Simulation summary

With scalar-relativistic LDA, we obtain for an isolated neutral Y–Cs atom pair (lowest-lying state found, measured from the free-atom dissociation limit) (remark: not checked against measurements) an interaction energy (1.4 Å apart) of 64.91 eV, an interaction energy (1.5 Å apart) of 45.50 eV, an interaction energy (1.6 Å apart) of 32.11 eV, an interaction energy (1.8 Å apart) of 15.90 eV, an interaction energy (2 Å apart) of 7.483 eV and an interaction energy (2.2 Å apart) of 3.276 eV.
With scalar-relativistic PBE0, we obtain for an isolated pair of neutral H and Mn atoms (lowest electronic state found, relative to the separate atoms) (remark: not checked against measurements) an interaction energy (0.05 Å apart) of 5047.2 eV, an interaction energy (0.07 Å apart) of 3203.5 eV, an interaction energy (0.1 Å apart) of 1902.5 eV, an interaction energy (0.125 Å apart) of 1345.9 eV, an interaction energy (0.15 Å apart) of 1002.4 eV and an interaction energy (0.2 Å apart) of 608.4 eV.
Calculations on an isolated neutral Be–Sn atom pair (lowest-lying state found, measured from the free-atom dissociation limit) with scalar-relativistic Hartree-Fock (remark: not checked against measurements) yield an interaction energy (1.5 Å apart) of 7.683 eV, an interaction energy (1.6 Å apart) of 5.095 eV, an interaction energy (1.8 Å apart) of 1.887 eV, an interaction energy (2 Å apart) of 0.356 eV and an interaction energy (2.2 Å apart) of -0.259 eV.
With scalar-relativistic PBE0, we obtain for an isolated neutral Se–I atom pair (lowest-lying state found, measured from the free-atom dissociation limit) (remark: not checked against measurements) an interaction energy (0.7 Å apart) of 890.4 eV, an interaction energy (0.8 Å apart) of 541.8 eV, an interaction energy (0.9 Å apart) of 335.5 eV, an interaction energy (1 Å apart) of 215.1 eV, an interaction energy (1.1 Å apart) of 142.3 eV and an interaction energy (1.2 Å apart) of 95.73 eV.
Calculations on an isolated neutral Al–Ar atom pair (lowest-lying state found, measured from the free-atom dissociation limit) with scalar-relativistic LDA (remark: not checked against measurements) yield an interaction energy (0.125 Å apart) of 11690.7 eV, an interaction energy (0.15 Å apart) of 8542.3 eV, an interaction energy (0.2 Å apart) of 4943.1 eV, an interaction energy (0.25 Å apart) of 3105.0 eV, an interaction energy (0.3 Å apart) of 2096.7 eV and an interaction energy (0.35 Å apart) of 1509.6 eV.
With scalar-relativistic PBE0, we obtain for an isolated neutral Cu–Se atom pair (lowest-lying state found, measured from the free-atom dissociation limit) (remark: not checked against measurements) an interaction energy (1.2 Å apart) of 36.38 eV, an interaction energy (1.3 Å apart) of 21.80 eV, an interaction energy (1.4 Å apart) of 12.54 eV, an interaction energy (1.5 Å apart) of 6.593 eV, an interaction energy (1.6 Å apart) of 2.781 eV and an interaction energy (1.8 Å apart) of -1.100 eV.
Calculations on an isolated neutral In–Hg atom pair (lowest-lying state found, measured from the free-atom dissociation limit) with scalar-relativistic Hartree-Fock (remark: not checked against measurements) yield an interaction energy (0.4 Å apart) of 8572.5 eV, an interaction energy (0.45 Å apart) of 5986.7 eV, an interaction energy (0.5 Å apart) of 4328.6 eV, an interaction energy (0.6 Å apart) of 2428.0 eV, an interaction energy (0.7 Å apart) of 1409.1 eV and an interaction energy (0.8 Å apart) of 840.6 eV.
Calculations on an isolated pair of neutral Cu and Hf atoms (lowest electronic state found, relative to the separate atoms) with scalar-relativistic PBE0 (remark: not checked against measurements) yield an interaction energy (0.35 Å apart) of 7433.0 eV, an interaction energy (0.4 Å apart) of 4994.8 eV, an interaction energy (0.45 Å apart) of 3474.4 eV, an interaction energy (0.5 Å apart) of 2484.9 eV, an interaction energy (0.6 Å apart) of 1328.7 eV and an interaction energy (0.7 Å apart) of 719.6 eV.
With scalar-relativistic ωB97M-V, we obtain for an isolated neutral Nb–La atom pair (lowest-lying state found, measured from the free-atom dissociation limit) (remark: not checked against measurements) an interaction energy (0.35 Å apart) of 8705.0 eV, an interaction energy (0.4 Å apart) of 5986.0 eV, an interaction energy (0.45 Å apart) of 4304.1 eV, an interaction energy (0.5 Å apart) of 3186.4 eV, an interaction energy (0.6 Å apart) of 1813.3 eV and an interaction energy (0.7 Å apart) of 1046.9 eV.
Calculations on an isolated neutral As–Ba atom pair (lowest-lying state found, measured from the free-atom dissociation limit) with scalar-relativistic MP2 (remark: not checked against measurements) yield an interaction energy (2.4 Å apart) of -0.707 eV.
With scalar-relativistic Hartree-Fock, we obtain for an isolated neutral N–V atom pair (lowest-lying state found, measured from the free-atom dissociation limit) (remark: not checked against measurements) an interaction energy (0.8 Å apart) of 63.14 eV, an interaction energy (0.9 Å apart) of 34.88 eV, an interaction energy (1 Å apart) of 19.40 eV, an interaction energy (1.1 Å apart) of 10.68 eV, an interaction energy (1.2 Å apart) of 5.743 eV and an interaction energy (1.3 Å apart) of 3.094 eV.
With scalar-relativistic CCSD(T), we obtain for an isolated pair of neutral Zr and Ag atoms (lowest electronic state found, relative to the separate atoms) (remark: not checked against measurements) an interaction energy (1.5 Å apart) of 22.60 eV, an interaction energy (1.6 Å apart) of 14.57 eV, an interaction energy (1.8 Å apart) of 5.899 eV, an interaction energy (2 Å apart) of 1.859 eV, an interaction energy (2.2 Å apart) of -0.088 eV and an interaction energy (2.4 Å apart) of -0.985 eV.
Calculations on an isolated pair of neutral H and Au atoms (lowest electronic state found, relative to the separate atoms) with scalar-relativistic MP2 (remark: not checked against measurements) yield an interaction energy (0.7 Å apart) of 38.43 eV, an interaction energy (0.8 Å apart) of 20.47 eV, an interaction energy (0.9 Å apart) of 10.11 eV, an interaction energy (1 Å apart) of 4.032 eV, an interaction energy (1.1 Å apart) of 0.473 eV and an interaction energy (1.2 Å apart) of -1.545 eV.
Calculations on an isolated neutral Ni–Mo atom pair (lowest-lying state found, measured from the free-atom dissociation limit) with scalar-relativistic ωB97M-V (remark: not checked against measurements) yield an interaction energy (2 Å apart) of -0.263 eV and an interaction energy (2.2 Å apart) of -1.091 eV.
With scalar-relativistic PBE0, we obtain for an isolated neutral Sc–Rb atom pair (lowest-lying state found, measured from the free-atom dissociation limit) (remark: not checked against measurements) an interaction energy (2 Å apart) of 3.890 eV, an interaction energy (2.2 Å apart) of 2.005 eV, an interaction energy (2.4 Å apart) of 1.049 eV, an interaction energy (2.6 Å apart) of 0.516 eV, an interaction energy (2.8 Å apart) of 0.197 eV and an interaction energy (3 Å apart) of 0.015 eV.
Calculations on an isolated neutral Co–Sb atom pair (lowest-lying state found, measured from the free-atom dissociation limit) with scalar-relativistic r2SCAN (remark: not checked against measurements; r2SCAN's free Co atom has a configuration that isn't the lowest in CCSD(T)) yield an interaction energy (1.6 Å apart) of 9.057 eV, an interaction energy (1.8 Å apart) of 1.965 eV, an interaction energy (2 Å apart) of -0.886 eV and an interaction energy (2.2 Å apart) of -1.910 eV.